Calculations on CsRh$_2$As$_2$ (I4/mmm) with TM yield a theoretical band-gap energy of 0.0 eV.
With DFT-LDA, we obtain for a (100) thin film of IrNi$_3$B$_2$ (about 11 Å thick ({111} on the underlying cubic axes), with Pd for the outermost Ir) a density of states N(E) averaged over approximately E$_F$ ± 0.2 eV of 0.419 states/eV per atom.
With PET-OMat-S (machine-learned potential), we obtain for La$_2$NiAl$_4$Ge$_2$ (I4/mmm) a lowest zone-centre optic mode frequency (negative when imaginary) of 68.36 1/cm.
Calculations on the neutral point defect $\mathrm{V_{As}}$ (site 6 of 6) in Al$_7$PAs$_6$ (R3m) (42-atom cell, from the pure elements) with WC (remark: doubtful: it includes the strain energy of another functional's geometry) yield a formation enthalpy of 3.8 eV.